DFT results

Calculations on orthorhombic Ba2CuTeS5 (Cmc2_1, No. 36) with r²SCAN+rVV10 yield an absolute local spin moment on Cu including SOC of 0.24 μ_B.